DFT results

| Crystal | Space group | System | Functional | Remark | Result |
|---|---|---|---|---|---|
| the gas-phase dissociative electron attachment e⁻ + InO → In + O⁻ | - | - | PBE0-D3(BJ)//ωB97X-D3(BJ) | not checked against measurements | thermochemical onset at 0 K 1.93 eV |
| CH₃ adsorbed on Ru(0001)-(2×2)-O with 0.25 ML O in hcp hollows | - | molecular adsorption, coverage 0.99 nm⁻² | RPBE | - | length of the shortest adsorbate-to-surface C-Ru bond 2.33 Å |
| the reaction cyclo[CH(O)CHCH2CH2CHCH]* → chd* + O* on Ir(211) | - | chd: 1,3-cyclohexadiene | RPBE//rev-vdW-DF2 | - | activation barrier relative to the adsorbed reactant 1.18 eV |
| (2×1) O/Mo(110) surface (1/2 ML O in 3-fold hollows) with an additional 14.3 adsorbed F per nm² | - | removal of one surface atom as MoF(g), 1.12 nm² supercell | RPBE//r2SCAN+rVV10 | not checked against measurements; a rebuilt layer, which a real surface needn't reach; an upper bound | minimum removal energy over the sites sampled, any ligands coming from the surface 4.34 eV |
| InGaZnO₄ (amorphous) | - | O atom (neighbours Zn at 1.90 Å (which has 3 O), Zn at 1.96 Å (4 O), In at 2.15 Å (6 O), In at 2.35 Å (6 O)), no defects, quench #8, broadening = 1 eV, energy calibrated to expt. ZnO peak | LAK with a full core hole on r2SCAN geometries | not checked against measurements; a learned potential made the glass | oxygen K-edge photoabsorption cross section at peak 1 of 4 1.09 Mb; O K-edge XAS peak cross-section (peak 2 of 4) 0.72 Mb; maximum cross-section of the 3rd of 4 peaks in the O K-edge absorption spectrum 0.48 Mb; σ_peak (O K-edge, peak 4 of 4) 0.38 Mb |
| H segregant at the Ta-terminated Cu(111)/WC-type TaN(0001) coincidence interface | - | solute coverage 1 atom per 0.66 nm², 4:3 coincidence cell, 30° rotation, TaN strained -0.6% and -0.6% | RPBE | not checked against measurements; an idealized interface, with no sites tried inside the TaN | solute trapping energy at the most stable trap site relative to an interstitial site in bulk Cu, negative if trapped -0.65 eV |
| single Co adatom on the Ta(110) surface | - | - | RPBE | the same calculation in r2SCAN+rVV10 missed its lab check on barriers; functionals disagree on its spin | lowest-barrier direction's hop activation energy 0.515 eV |
| α-aluminum oxide | - | Mn atom occupying an Al lattice site (MnAl), 1 × 10^20 defects per cm^3, each with charge +1 and 3 unpaired electrons, no scattering by free carriers, mean over crystal directions | HSE06 (partly with r2SCAN force constants) + T-matrix and Boltzmann transport | the same calculation in r2SCAN missed its lab check on dopants that give free carriers; the defect's scattering is probably a little low; leaves out scattering by the defect's spin or reorientation | κ_lat(200 K) 63.1 W m⁻¹ K⁻¹; κ_lat(400 K) 24.2 W m⁻¹ K⁻¹; κ_lat(600 K) 15.7 W m⁻¹ K⁻¹ |
| the gas-phase dissociative electron attachment e⁻ + RuHF3 → RuHF2⁻ + F | - | - | B2GP-PLYP-D3(BJ)//ωB97X-D3(BJ) | not checked against measurements; a ground state's spin is unsure | thermochemical onset at 0 K 1.17 eV |
| beta-silicon nitride | - | vacancy-vacancy pair (VN–VSi), on N bonded to 3 Si at 1.73 Å on average, magnetization 3 μB per cell at charge +2 and 2 μB per cell at charge +1 | DD-r2SCAN | the same atoms are lower as another defect; the spin is unsure; such values missed their lab check | emission FWHM at 0 K for electron capture in charge state +2 0.53 eV |
| orthorhombic disilicon dinitride oxide | Cmc2₁, No. 36 | P atom occupying a Si lattice site (PSi), energetically preferred configuration in each charge state | r2SCAN meta-GGA | not checked against measurements | E(1+/1-) - E_VBM 3.95 eV; linear pressure coefficient of ε(+1/-1) − E_VBM 51 meV/GPa; linear pressure coefficient of E_CBM − ε(+1/-1) 15 meV/GPa |
| thermal ALD of WSi2 on Si-terminated tetragonal WSi2(112) from W((CH3)3CN)2(N(CH3)2)2, then Si2H6 | - | doses: 10 Pa for 2 s then 100 Pa for 10 s, with 5 s purges | a mean-field microkinetic model on rev-vdW-DF2 (worse than guessing on published processes) | this model missed its lab check; growth from the precursor alone may be false; the model has no sink for the precursor's carbon, so any that stays limits growth; saturation is unsure, as dense layers rebuild the surface; no growth of WSi2, with solid Si3N4 favoured; that may be false, as this functional puts deposition too far uphill; not yet steady | net Si atom uptake per ALD cycle at 300 °C 0.00 atoms/nm²; net W atom uptake per ALD cycle at 300 °C 0.00 atoms/nm² |
| bare Cu(111) surface | - | reaction Co(CO)3(NO) → Co(CO)2(NO)* + CO*, lateral cell area 0.88 nm², under 10 Pa of gas | transition-state theory on rev-vdW-DF2//r2SCAN+rVV10 | this method missed its lab check on sticking probabilities; the product can fall back, so it assumes a further step that takes 1 s | log10(net TOF / s⁻¹) at 150 °C, without competing reactions 0.4; log10(net TOF / s⁻¹) at 250 °C, without competing reactions -2.2; log10(net TOF / s⁻¹) at 350 °C, without competing reactions -3.9; log10(net TOF / s⁻¹) at 450 °C, without competing reactions -5.1 |
| aluminum nitride | - | P atom occupying an Al lattice site (PAl), charge +1, spin 1/2, about Cs symmetry, nucleus: N with 1 P at 1.75 Å and 3 Al at 1.93 to 1.96 Å, 1.75 Å from the atom with the most spin | HSE06 hybrid DFT | this charge is never the stable one | atomic p spin population ρ_p (PAW sphere) 0.038 electrons |
| diamond cubic Si | Fd-3m | Sn on Si's site next to interstitial N, in its lowest form at each charge | HSE06 hybrid DFT | - | minimum principal component of the elastic dipole tensor, charge state +1, Fermi level at the valence band maximum (positive for expansion) -2.7 eV; intermediate principal value of the force dipole tensor (elastic dipole, positive for dilation of the crystal) in the +1 charge state, E_F at the valence band top 13.2 eV; highest principal component of the elastic dipole tensor, P_max (charge state +1, Fermi level at the valence band maximum, positive for expansion of the host) 20.9 eV |
| gas-phase dissociation As(NMe2) → As + NMe2 | - | - | CCSD(T)//ωB97X-D3(BJ) | not checked against measurements; a ground state's spin is unsure | bond cleavage energy at 0 K 2.10 eV |
| Ti(0001) with a terrace F coverage of 0.8 nm⁻² | - | etch step *TiF + *F → TiF2(g) (the Ti is an adatom, and takes F from the terrace), 1.19 nm² supercell | r2SCAN+rVV10 | not checked against measurements; r2SCAN+rVV10's magnetism here may be an artefact | energy of reaction to the adsorbed products, desorption energy not included 0.53 eV; ΔE_rxn with the product adsorbed in its lowest-energy form found 0.21 eV |
| clean Si0.75Ge0.25(001)-2×1 | - | band of the Si-Si stretch of SiH2 bonded to Si (one mode per cell) at the reacting site after the step Si2H6(g) → Si2H5* + H* (at the two atoms of one dimer (bare Si and bare Si)), 2.4 nm² cell | DFT (PBEsol) | the product may have lower forms | harmonic wavenumber 399 1/cm |
| a-Ta₂O₅ with a surface OH coverage of 4.7 per nm² | - | reaction O-H* + Hf(NMe2)4 → O-Hf(NMe2)3* + HNMe2 (Hf(NMe2)4 = tetrakis(dimethylamido)hafnium) at a full inhibitor layer of trimethoxy(propyl)silane (bound by Si(nPr)(OMe)3 + H* → SiC5H13O2* + CH4O; 1.6 per nm²), surface cell area 1.27 nm² | ωB97M-V//r2SCAN+rVV10 | not checked against measurements; one patch of a glass that a learned potential made; other bonds change too; the slab has a lower form | ΔE_TS (vs. separated reactants) -1.68 eV; reaction energy before product desorption, relative to the separated reactants -2.35 eV; reaction energy between isolated reactants and isolated products -2.05 eV |
| quartz (silica) | P3₂21, No. 154 | Hg atom occupying a Si lattice site (HgSi), overall spin moment 0 μB when the defect charge is 0, 1 μB when it is -1, metastable arrangement when it is 0 | r2SCAN meta-GGA | this method missed its lab check | E(0/1-) - E_VBM 1.59 eV; E_CBM - E(0/1-) 5.02 eV |
| clean TiN(100) surface | - | etch step *Ti + *NH2 + HF(g) → *Ti-F + NH3(g) (HF turning NH2 into NH3; once the site has reacted with 2 HF), 1.16 nm² supercell | r2SCAN+rVV10 | not checked against measurements; a barrierless path may exist; a higher saddle may lie on the way; its electronic state is in doubt; the saddle covers only a later part of the step | reaction barrier with respect to the path's starting point 0.45 eV; apparent activation barrier relative to the separated reactants -1.64 eV; overall energy barrier, desorption included (largest energy rise from any state to any later state) 1.47 eV |
| ring-closed CH(SiH)CHCHCHCH adsorbed on the silicon-terminated (101̄2) face of TaSi₂ | - | - | RPBE//rev-vdW-DF2 | the same calculation in rev-vdW-DF2 missed its lab check | formation energy relative to SiH₄(g), CH₄(g) and H₂(g) 6.27 eV |
| aqueous conversion of [Hf(C2H4NO2)(OH)5]²⁻ (pentagonal bipyramidal, singlet, ligand bound by 1 amine N and 1 carboxyl O) to [Hf(C2H4NO2)(OH)5]²⁻ (octahedral, singlet, ligand bound by 1 amine N) | - | ligand, in any protonation state: glycinate | PBE0-D3(BJ)/SMD//B3LYP-D4 with no outer waters | not checked against measurements | standard Gibbs free energy change at 25 °C 2.2 kJ/mol |
| aqueous cleavage of the Si-Si bond of Si(OH)-Si across the dimer of a nine-atom cage cut from Si(100) and capped with H (a cluster model of silicon) by F⁻ | - | extra explicit waters: 3, etchant: 1 M, mechanism: associative | ωB97M-V/C-PCM//B3LYP-D4 | this method missed its lab check | Δ‡G at 25 °C (greatest increase from the reactants or any preceding local minimum) 69.4 kJ/mol; log10 of the Eyring rate constant per bond (s⁻¹) at 25 °C and 1 M etchant 0.6 |
| electron-induced dipolar dissociation of gaseous RuCl₂Br₂ into Cl⁻ and RuClBr₂⁺ | - | - | B2GP-PLYP-D3(BJ)//ωB97X-D3(BJ) | not checked against measurements; a ground state's spin is unsure | thermochemical onset at 0 K 8.16 eV |
| Cl in place of one Si atom 3.1 Å below the Si-terminated PtSi(011) surface | - | axes b < a < c | BEEF-vdW on rescaled rev-vdW-DF2 geometries | the same calculation in rev-vdW-DF2 missed its lab check on pure metals | Cl-for-Si substitutional energy with μ(Cl) = E(HCl, gas) − ½E(H₂, gas) and μ(Si) = E(solid Si) per atom 3.12 eV; energy of segregation from the corresponding site 5.1 Å deep to this site (negative if favorable) 0.13 eV |
| one Co atom on free-standing graphene with a single C vacancy whose 3 rim atoms are replaced by N | - | where it lands | r2SCAN+rVV10 | the spin state depends on the k-mesh | Hirshfeld spin moment of Co 1.99 μ_B; net spin moment 2 μ_B |
| pristine C54-TiSi₂(001) | - | reaction Hf(NMe2)4 → C8H23HfN4* + H* (by C-H scission; Hf(NMe2)4 = tetrakis(dimethylamido)hafnium) at a full inhibitor layer of butylphosphonic acid (bound by BuPO3H2 → PC4H10O3* + H*; 3.8 per nm²), lateral cell area 1.57 nm², under 10 Pa of gas | transition-state theory on r2SCAN+rVV10 | not checked against measurements; an unconfirmed saddle; the slab has a lower form; with estimated vibrations | log10 of the forward prefactor in s⁻¹ at 250 °C, with the adsorbed state as the initial state 8.1; log10 of the rate constant from the adsorbed state in s⁻¹ at 250 °C -5.6 |
| indium gallium oxide (amorphous, 2 In per 1 Ga) | - | O atom (bonded to 3 In and 1 Ga; 2.60 Å from the defect) at an O vacancy holding two H (charge +2; as one H on metal and a hydroxyl; the missing O was bonded to 3 In and 1 Ga; nearest metals In at 2.1 Å, Ga at 2.1 Å, In at 2.4 Å, In at 2.6 Å and In at 3.3 Å) | HSE06 on r2SCAN geometries | such values missed their lab check; a learned potential made the glass | electric quadrupole coupling constant C_Q of the O-17 nucleus -3.25 MHz |
| gas-phase ion-pair formation e⁻ + NMe2Pr → (CH3)2NCH2CH2⁺ (rearranged) + CH3⁻ + e⁻ | - | parent molecule: N,N-dimethylpropylamine | ωB97M-V//ωB97X-D3(BJ) | not checked against measurements | thermochemical onset at 0 K 8.39 eV |
| step NiCl₂* + H* → NiCl* + HCl* on the Ni-terminated δ-Ni₂Si(100) surface (axis setting b < a < c) | - | - | harmonic transition-state theory on RPBE//rev-vdW-DF2 | the saddle has no imaginary mode on a rigid slab | log10 k_fwd (s⁻¹ per site, unit coverages) at 200 °C 2.8; log10 k_fwd (s⁻¹ per site, unit coverages) at 300 °C 4.6; log10 k_fwd (s⁻¹ per site, unit coverages) at 400 °C 5.9; log10 of the site-normalized backward rate constant in s⁻¹ at unit coverages, 300 °C 11.0 |
| bare Ge(100), with buckled dimers (p(2×2)) | - | reaction AsH3 → AsH2* + H*, 1.28 nm² cell | rev-vdW-DF2//r2SCAN+rVV10 | r2SCAN+rVV10 missed its lab check on barriers; a lower path may exist | activation barrier relative to the adsorbed state 0.43 eV; ΔE_TS (vs. separated reactants) -0.19 eV |